Calculated properties

FeCoNi2 [Pmmm, No. 47] was studied in EAM (force field), where its bulk modulus K equals 162 GPa.
Within PBE, a niobium substitutional on tin (NbSn) in cubic barium stannate [Pm-3m, No. 221] (on 1 of 8 sublattice sites) (remark: doubtful) is found to have a net spin magnetic moment per cell of 0.000 Bohr magnetons and a highest spin moment of any atom of 0.000 Bohr magnetons.
Within rev-vdW-DF2, MnFeCl4 [C2/m, No. 12] is found to have a volume of 21.5 Å³/atom.
A neutral oxygen vacancy defect (VO) in bismuth oxyselenide [I4/mmm, No. 139] (25-atom cell, chemical potentials of the pure elements) was studied in SevenNet-l3i5 (machine-learned potential), where its defect formation energy equals 3.64 eV.
MgCdZnO3 [P21/m] was studied in LDA, where its calculated maximum gap around the Fermi energy equals 1.047 eV and its calculated highest occupied to lowest unoccupied eigenvalue gap equals 1.047 eV.
The (001) surface of reidite-type hafnium silicate (10.5 Å thin film) was studied in HSE06@PBE, where its EA equals 2.21 eV.
The (010) surface of bismuth selenochloride [Pnma, No. 62] (8.3 Å thin film) was studied in LDA, where its EA equals 4.20 eV.
Within PBE+D3(BJ), a 2D sheet of arsenic tritelluride [C2/m, No. 12] (N = 2 layers) is found to have an ionization potential of 4.72 eV.
Within PET-OMat-S (machine-learned potential), an indium substitutional on aluminum (InAl) in TiTaAlC [P-3m1, No. 164] (on 1 of 8 sublattice sites) is found to have a ΔE_sub of 0.45 eV.
2H-molybdenum disulphide [P6_3/mmc, No. 194] was studied in r2SCAN, where its calculated maximum gap around the Fermi energy equals 0.995 eV and its calculated highest occupied to lowest unoccupied eigenvalue gap equals 0.995 eV.
BiGaO3 [R32] was studied in SevenNet-0 (machine-learned potential), where its volume equals 13.3 Å³/atom.
A 2D sheet of ZrAsBr [P3m1, No. 156] (N = 2 layers) was studied in PBEsol (remark: doubtful), where its EA equals 5.11 eV.